monoclinic Sn₃Pb₃S₂Se₄ (C2), +1% biaxial strain in the (010) plane / PET-OMat-S (machine-learned potential) / volume: 28 Å³ per atom
BiSAt (P21/m), +4.5% uniaxial strain along [100] / DFT-LDA / volume: 35 Å³ per atom